Computed values

compound & space group & theory & remark & magnetic moment [μB per atom] \\
\hline
TlZrTe$_2$ & P3m1, No. 156 & r²SCAN+rVV10 & - & 0.00 \\
IrSbTe & P2$_1$3, No. 198 & r²SCAN+D4 & - & 0.00 \\
PtPb & P6/mmm, No. 191 & DFT-r2SCAN & - & 0.00 \\
LiNb$_2$O$_4$ & P$\bar{3}$m1, No. 164 & DFT-r2SCAN & - & 0.00 \\
TbRe$_4$Si$_2$ & Cmmm, No. 65 & DFT-r2SCAN & 4f moments left out & 0.00 \\
θ-CuGa$_2$ & P4/mmm, No. 123 & DFT-r2SCAN & - & 0.00 \\
SrSeO3 & P21/m & rev-vdW-DF2 & - & 0.00 \\
Ba$_2$CuFeO$_5$ & P4/mmm, No. 123 & r²SCAN+U & - & 0.00 \\